Computed values

alpha-AlF3 (R-3c), K on Al's site
functional: r2SCAN
remark: this charge state isn't settled
nearest-neighbour K–F distance, charge state +4: 2.41 Å
off-centre displacement of the K atom at charge +4: 2.46 Å
nearest-neighbour K–F distance, charge state -1: 2.27 Å
off-centre displacement of the K atom at charge -1: 0.22 Å
nearest-neighbour K–F distance, charge state -2: 2.30 Å
off-centre displacement of the K atom at charge -2: 0.01 Å